Computed values

Task: estimate the r²SCAN+rVV10 result for KCrF3 (space group Pnma, #62).
Answer: net moment 0.00 μB/atom

Task: estimate the DFT-HSE06 result for CsCdI3 (space group F222).
Answer: theoretical band gap 3.53 eV